Computed values

ωB97X-D3(BJ) predicts that gaseous MeOH⁺ (doublet, cation of: methanol) has a ZPE of 1.291 eV, a lowest harmonic frequency of 292 cm-1 and a harmonic wavenumber of the highest-frequency mode of 3592 cm-1. B2GP-PLYP-D3(BJ)//ωB97X-D3(BJ) gives the gas-phase dissociative ionization e⁻ + MoO2Cl(OiPr) → MoO2(OiPr) + Cl⁺ + 2 e⁻ (remark: not checked against measurements) a thermodynamic energy threshold E_thr at 0 K of 17.34 eV. LC-ωPBE-D3(BJ)/SMD//B3LYP-D4 with no outer waters predicts that the aqueous conversion of [Sn(H2PO4)(H2O)4]⁺ (roughly square pyramidal, singlet, ligand bound by 1 phosphoryl O, protonated at phosphoryl O ×2) to [Sn(H2PO4)(H2O)2]⁺ (trigonal pyramidal, singlet, ligand bound by 1 phosphoryl O, protonated at phosphoryl O ×2) (balanced by liquid water; ligand, in any protonation state: phosphate) (remark: not checked against measurements) has a ΔG⦵ at 25 °C of 4.2 kJ/mol. ωB97M-V//ωB97X-D3(BJ) gives gaseous HMe-amd (name: N,N'-dimethylacetamidine) an E(cation//cation) − E(cation//neutral) of -0.38 eV. PBEsol gives Mo-site Bi impurity at the screw dislocation (b = 1/2⟨111⟩) in Mo (space group Im-3m, no. 229) (1/2⟨111⟩ dislocation, line along ⟨111⟩, one defect every 8.1 Å along the dislocation) a shortest bond length of Bi at the dislocation core of 2.74 Å, a Löwdin atomic charge of Bi at the dislocation core of -0.04 e, a separation between the most favourable binding site and the centre of the dislocation core of 1.6 Å and a ΔV/V (Voronoi) of its most favorable site in the clean core of 3.3 %. HSE06-D3(BJ) on r2SCAN+rVV10 geometries gives an anti-aligned SnSe2 bilayer with a lateral offset midway between those of AbC AcB and AbC BaC stacking (+2% equibiaxial strain, bottom-up stacking notation, uppercase anions) (remark: not checked against measurements; sensitive to the layer spacing, which this method didn't relax) a relative stacking energy (AbC AcB set to zero) of 35.34 meV per unit cell. PBEsol gives Au_4/ML-WSe2 (ML = monolayer) (no chemical reaction with the support) (remark: the same calculation in r2SCAN+rVV10 missed its lab check) an energy of the heaped or upright form less the flat-lying form of -0.91 eV. r2SCAN+rVV10 gives MoOCl4 adsorbed on TiN(111), with a full layer of O in the places of the next N, and H on one O in three (coverage 1.08 per nm², intact) (remark: an idealized termination; a bond of the surface opens) a total Bader charge summed over the adsorbate atoms, net of nuclear charge of -1.44 e, a change in work function on adsorption (ΔΦ) of 2.15 eV and an absolute value of the Hirshfeld magnetic moment on the adsorbate of 1.23 μ_B. PBEsol gives Ga on Ti's site in C54 TiSi2 (space group Fddd) (remark: not checked against measurements) a defect relaxation volume of 2.9 Å³, a dE_f/dε for biaxial strain in the (001) plane, tension positive of -3 meV/% and a strain coefficient of the formation energy for uniaxial stress along [100], tension positive of 22 meV/%. HSE06 (relaxed in HSE06) gives O interstitial in amorphous In-Ga-Zn-O (In:Ga:Zn = 1:1:2) (site mean, EF set to the CBM, μ = ½E(O2)) (remark: a learned potential made the glass; not checked against measurements, and a related check on crystals missed) a formation energy of the defect in the 0 charge state of 0.91 eV, a formation energy of the defect in the -1 charge state of 0.30 eV and a formation energy of the defect in the -2 charge state of -1.15 eV. PBEsol + Boltzmann transport gives Al/Sc-terminated L12 Al3Sc(210) with a flat, clean surface ((1×1) surface cell) (remark: the same calculation in r2SCAN missed its lab check on pure metals) a diffusivity of surface scattering, 1 - p (0 if perfectly specular) of 0.632, a ⟨Δρ·d⟩ per surface, average over current directions, thick film of 16.14 μΩ cm nm, an excess resistivity × film thickness per surface, thick-film limit, for current flow along [001] of 13.49 μΩ cm nm, an excess resistivity × film thickness per surface, thick-film limit, for current flow along [1-20] of 18.82 μΩ cm nm, a diffuse scattering fraction 1 - p before relaxation (0 for specular scattering) of 0.632 and a resistivity size-effect coefficient per surface, Δρ × t, thick-film limit, diffuse limit (p = 0) of 25.53 μΩ cm nm. PBE0-D3(BJ)//ωB97X-D3(BJ) predicts that the reaction CF3CHO(g) + e⁻ → CF2CHO⁻(g) + F(g) (parent molecule: trifluoroacetaldehyde) (remark: not checked against measurements) has a thermodynamic energy threshold E_thr at 0 K of 3.03 eV.